## Mn3Ga, film with its surfaces parallel to the (10-10) planes, t ≈ 9 Å, outermost Ga atoms replaced with Al
r²SCAN results
remark: doubtful
net magnetic moment μ: 1.40 μB/atom

## TiRuFeAl (110) surface (space group F-43m, No. 216), 6.3 Å slab
r²SCAN results
remark: doubtful
net magnetic moment μ: 0.41 μB/atom

## Y2Co2Ga (space group C2/c, No. 15)
r²SCAN+rVV10 results
net magnetic moment μ: 0.18 μB/atom

## Cr2O3 (space group Immm)
PBEsol+U results
remark: not the ground state
net magnetic moment μ: 1.20 μB/atom

## Mn4FeNi5 (110) surface (space group P4/mmm, No. 123), 7.7 Å slab
GGA-PBEsol results
net magnetic moment μ: 2.06 μB/atom

## DyAl3 (space group Pm-3m)
mBEEF results
net magnetic moment μ: 1.13 μB/atom

## Ni8Cu3 (100) surface (space group C2/m, No. 12), 3.8 Å slab
r²SCAN results
net magnetic moment μ: 0.55 μB/atom

## Mn2CoSb (space group F-43m), (110) surface, 4.2 Å film
vdW-DF-cx results
net magnetic moment μ: 2.11 μB/atom